Formula & Symmetry & Case & Theory & Remark & Result \\
\hline
Fr2Ni3S4 & Fmmm & (110) surface plane, film thickness 10.1 Å & r²SCAN+rVV10 & - & maximum local spin moment 0.728 Bohr magnetons \\
BaMnPF & P4/nmm & - & HSE06 hybrid DFT & - & maximum local spin moment 4.471 Bohr magnetons \\
PdNiF6 & R-3 & (11-20) surface, 12.3 Å film & PBEsol+U & - & maximum local spin moment 1.813 Bohr magnetons \\
Ta3Bi2S6 & P6_3/mcm & iron-for-bismuth substitution (Fe(Bi)), on 1 of 8 sublattice sites & HSE06 hybrid DFT & - & maximum local spin moment 2.574 Bohr magnetons \\
wolframite-type scandium tantalate & P2/c & hydrogen-for-oxygen substitution (H(O)) (next to 2 Sc and 1 Ta), on 1 of 16 sublattice sites & HSE06 hybrid DFT & doubtful: two programs disagree under PBEsol & maximum local spin moment 0.393 Bohr magnetons \\
BiTaO4 (bismuth tantalate) & P-1 & carbon-for-oxygen substitution (C(O)) (site 2 of 8), dopant: C, 3.12% & HSE06 hybrid DFT & doubtful: two programs disagree under PBEsol & maximum local spin moment 1.147 Bohr magnetons \\
MnS2O6F2 (manganese(II) fluorosulfate) & P-3 & - & LDA+U+SOC & - & maximum local spin moment 4.667 Bohr magnetons; largest single-atom μ_orb (magnitude) 0.001 Bohr magnetons \\
NpI3 (neptunium triiodide) & P6_3/m & (0001) surface plane, film thickness 9.1 Å & DFT-LDA & not the ground state & maximum local spin moment 3.870 Bohr magnetons \\
Ca2CrTaO6 & C2/m & - & vdW-DF-C09 & not the ground state & maximum local spin moment 2.650 Bohr magnetons \\
TlNiGaF6 & P312 & - & r²SCAN+rVV10 & - & maximum local spin moment 1.756 Bohr magnetons \\
SrTiVO5 & C2/c & - & r2SCAN meta-GGA & doubtful: differences from other cells or methods may come from unequal k-meshes, smearings or other settings & maximum local spin moment 0.704 Bohr magnetons \\
UOS & P4/nmm & (100) surface, 7.5 Å film & DFT (PBEsol) & - & maximum local spin moment 1.724 Bohr magnetons \\